DFT results

Formula  Space group  System  Method  Result
CaCo₂B₂N  I4/mmm  -  DFT-PBEsol  lattice constant a 3.432 Å; lattice constant c 10.32 Å; density 5.288 g/cm³; mean distance to the nearest neighbour 1.810 Å; mean distance from N to its 2 nearest neighbours 1.436 Å
Ba2ZrPbO6  Fm-3m  -1% uniaxial strain along [111]  DFT (r2SCAN)  lattice constant a 8.470 Å; density 7.314 g/cm³; mean distance to the nearest neighbour 2.268 Å; shortest distance from Ba to its first shell of neighbours 2.980 Å; longest distance from Ba to its first shell of neighbours 3.007 Å; mean transverse strain 0.274 %
Ti₄PAsBiSb  P2/m  +1.5% biaxial strain in the (001) plane  DFT (r2SCAN)  lattice constant a 6.581 Å; lattice constant b 3.744 Å; lattice constant c 6.701 Å; density 6.675 g/cm³; mean distance to the nearest neighbour 2.560 Å; shortest distance from P to its first shell of neighbours 2.401 Å
LuScTi₄Co₆  I4/mmm  -  DFT (r2SCAN)  lattice constant a 4.304 Å; lattice constant c 18.61 Å; density 7.370 g/cm³; mean distance to the nearest neighbour 2.594 Å; shortest distance from Co to its first shell of neighbours 2.532 Å; longest distance from Co to its first shell of neighbours 3.043 Å
Ca₃Cd₂Al  P4/mmm  -  DFT (r2SCAN)  lattice constant a 3.784 Å; lattice constant c 11.35 Å; density 3.803 g/cm³; mean distance to the nearest neighbour 3.266 Å; mean distance from Cd to its 14 nearest neighbours 3.507 Å
ordered BaSe₀.₂₅Te₀.₇₅  Pmmm  -2.4% biaxial strain in the (001) plane  DFT (r2SCAN)  lattice constant a 4.795 Å; lattice constant b 6.808 Å; lattice constant c 10.04 Å; density 5.125 g/cm³; mean distance to the nearest neighbour 3.394 Å; shortest distance from Te to its first shell of neighbours 3.404 Å
ZrSnS₂Te₂  P3m1  -0.75% uniaxial strain along [11-20]  rVV10  lattice constant a 3.912 Å; lattice constant c 12.72 Å; density 5.237 g/cm³; mean distance to the nearest neighbour 2.739 Å; shortest distance from Sn to its first shell of neighbours 2.673 Å; longest distance from Sn to its first shell of neighbours 2.975 Å
SrZnO₂  R3̄m  +2.4% biaxial strain in the (0001) plane  hybrid DFT (HSE06)  lattice constant a 3.920 Å; lattice constant c 17.81 Å; density 3.889 g/cm³; mean distance to the nearest neighbour 1.958 Å; shortest distance from Zn to its first shell of neighbours 1.754 Å; longest distance from Zn to its first shell of neighbours 1.754 Å